According to DFT-HSE06, silver on a lattice site in c-elemental silicon (charge -1, spin 1, about C3v symmetry, nucleus: Si with 4 Si at 2.35 to 2.36 Å, 3.85 Å from the atom with the most spin, mean of 6 alike) (remark: the ground state is unsure) has a net spin on the atom (in its Voronoi cell) of 0.037 electrons, a net s spin on the atom (in its PAW sphere) of 0.001 electrons, a net p spin on the atom (in its PAW sphere) of 0.008 electrons and a net d spin on the atom (in its PAW sphere) of 0.004 electrons.
At the rev-vdW-DF2 on r²SCAN+rVV10 geometries level, the reaction Si-O + H2O → Si-OH + H-O of one molecule with one Si-O bond in B- and P-doped silica glass with B:P:Si = 3:2:14 (simulated as Si₂₈B₆P₄O₇₅) (attack at the Si of one SiO4 unit, 1.61 Å bond taken as typical, leaving O shared by 2 Si with a bridging angle of 144°) (remark: not checked against measurements; the glass is a bond-switching model; other bonds change too) shows an energy of the molecule beside the bond before it reacts (relative to the free gas and the empty glass) of -0.72 eV.